DFT results

Calculations on tetragonal Pb$_{3}$Sn$_{2}$S$_{3}$Se$_{2}$ (space group I4mm) with GAM (remark: doubtful: it includes the strain energy of another functional's geometry) yield a ΔH$_{f}$ of -0.4 eV per atom. With DFT-PBEsol, we obtain for orthorhombic Ti$_{5}$MnPt$_{6}$(001) surface (space group Immm) (11.8 Å slab) a work function Φ of 4.5 eV. With DFT-r2SCAN, we obtain for a neutral gallium vacancy in B2 RhGa (32-site supercell) an average displacement of first-nearest-neighbor atoms away from the defect site of 0.048 angstrom and a greatest distance moved by any host atom of 0.098 angstrom. With optB88-vdW, we obtain for iridium substituting for cobalt (site 5 of 7) in trigonal Ru$_{2}$Co$_{7}$Cu$_{7}$ (space group P3m1) (14.3% Ir-doped) a density of states within about 0.4 eV of the Fermi energy of 0.853 states/eV per atom, a spin polarisation of the electronic states near the Fermi level of -31.72 %, a cell spin magnetic moment of 8.95 μ_B and a largest local magnetic moment (spin contribution) of 1.646 μ_B.